DFT results

crystal	space group	case	method	remark	result
tantalum heminitride	P3̄1m, no. 162	argon diffusing interstitially, at the highest saddle for diffusion within the (001) plane, Ar next to 6 Ta and 4 N	r2SCAN	-	QTAIM atomic charge q(Ar) -0.51 e; Ar Bader volume 12.9 Å³
Ta₃N₅ (amorphous)	-	one Ar atom, at one cell's lowest site, centred 0.3 Å from the nearest atom of the undisturbed glass, closest contact Ar to Ta 2.81 Å, at rest	r²SCAN+rVV10	a learned potential made the glass; bonds of the glass change	net charge on the Ar atom by Bader partitioning -0.04 e; largest shift in position of a host atom 2.70 Å; strain energy of the glass network 1.49 eV; residual deformation energy of the host after guest removal 1.37 eV
an extra Ar atom in amorphous TiSi	-	in one cell, at the most stable site, with nearby atoms Ti 2.50, Ti 2.67, Si 3.13 Å away	r2SCAN	a most stable site has a host atom moved to another place, and a lower one may have been missed; a learned potential made the glass	Bader charge Q_B of argon -0.16 e; approximate volume change per added Ar atom 45.8 Å³; maximum host-atom displacement (Si atom) 1.84 Å
Ga₂O₃ (amorphous)	-	one Ar atom, at one cell's bottleneck, in a ring of 5 Ga and 5 O atoms, centred 1.69 Å from the nearest atom of the undisturbed glass, closest contact Ar to O 2.38 Å, at the transition state	r²SCAN+rVV10	a learned potential made the glass; bonds of the glass change	net charge on the Ar atom by Bader partitioning -0.03 e; largest shift in position of a host atom 1.14 Å; strain energy of the glass network 2.01 eV; residual deformation energy of the host after guest removal 0.58 eV